DFT results

At the PBEsol level, diffusion of magnesium in bulk copper (remark: the same calculation in r2SCAN missed its lab check) shows an excess energy of Mg on a substitutional site over the most favorable Mg configuration there of 0.00 eV and an energy difference between the substitutional Mg–vacancy pair on Cu sites and the most stable state of Mg there of 1.09 eV.